formula & space group & system & theory & computed smallest direct gap [eV] \\
\hline
B3 N1 P2 & Imm2 & +3.6% axial strain along [001] at fixed cross-section & HSE06 & 2.040 \\